a free-standing (210) film of 7 cation layers cut from antipolar orthorhombic (Pbca) Hf0.5Zr0.5O2, indexed on a 10.0 × 5.2 × 5.1 Å cell, Hf and Zr in alternate planes, bare
functional: r²SCAN+rVV10
remark: not checked against measurements
spacing between cation layers 1 and 2 (counted from the face with the higher vacuum level): 1.827 Å
spacing between cation layers 2 and 3 (counted from the face with the higher vacuum level): 1.674 Å
spacing between cation layers 3 and 4 (counted from the face with the higher vacuum level): 2.040 Å
spacing between cation layers 4 and 5 (counted from the face with the higher vacuum level): 1.516 Å
spacing between cation layers 5 and 6 (counted from the face with the higher vacuum level): 2.213 Å
spacing between cation layers 6 and 7 (counted from the face with the higher vacuum level): 1.292 Å

a free-standing (001) film of 6 cation layers cut from monoclinic (P21/c) HfO2, at +1.5% biaxial strain, bare
functional: r²SCAN+rVV10
remark: not checked against measurements
spacing between cation layers 1 and 2 (counted from the surface, mean of both faces): 2.600 Å
spacing between cation layers 2 and 3 (counted from the surface, mean of both faces): 2.588 Å
spacing between cation layers 3 and 4 (counted from the surface, mean of both faces): 2.581 Å

a free-standing (001) film of 8 cation layers cut from non-polar orthorhombic (Pbcn) ZrO2, indexed on a 5.0 × 5.6 × 5.2 Å cell, bare
functional: r²SCAN+rVV10
remark: not checked against measurements; the Pbcn crystal isn't quite a minimum; the film left that phase as it relaxed, and what it became depends on the search
spacing between cation layers 1 and 2 (counted from the surface, mean of both faces): 2.254 Å
spacing between cation layers 2 and 3 (counted from the surface, mean of both faces): 2.782 Å
spacing between cation layers 3 and 4 (counted from the surface, mean of both faces): 2.303 Å
spacing between cation layers 4 and 5 (counted from the surface, mean of both faces): 2.772 Å